Simulation summary

* In_Ge substitutional defect at the interface between Al(001) and Ge(001), impurity sheet density 1.55×10¹⁴ cm⁻²: r²SCAN (remark: the reference site may not be converged; an idealized interface; this method failed its lab check) E(impurity at interface) − E(impurity in bulk Ge) -0.81 eV
* substitutional As on the Si site at the C49-TiSi2(021)/Si(110) interface, impurity sheet density 0.6×10¹⁴ cm⁻²: r²SCAN (remark: the contact is strongly strained; the reference site may not be converged; an idealized interface; this method failed its lab check) E(impurity at interface) − E(impurity in bulk Si) -1.11 eV, dopant segregation energy, C49-TiSi2 bulk to interface -0.94 eV